Computed values

Crystal; Symmetry; Functional; Remark; E_mix (ref. Ga4AlAsP4 and Ga4InAsP4, both Imm2) [meV/atom]
AlAs2Ga8InP8; C2, No. 5; SOGGA; doubtful: it includes the strain energy of another functional's geometry; -0.771